Computed values

* Al₄ZnAs₄S in R3m, (0001) plane strained biaxially by +2.4%, remaining dimensions unchanged: PBEsol lowest zone-center optical phonon frequency (negative if imaginary) 50.77 cm^-1
* GaAu in Pnma: r²SCAN lowest zone-center optical phonon frequency (negative if imaginary) 40.16 cm^-1
* Cu₄Ni in I4/m, -2.4% (001) biaxial strain: EAM (force field) lowest zone-center optical phonon frequency (negative if imaginary) 163.6 cm^-1
* ScC2 in P6/mmm, on the lattice of ScB2: PET-OMAD-S (machine-learned potential) lowest zone-center optical phonon frequency (negative if imaginary) -246.4 cm^-1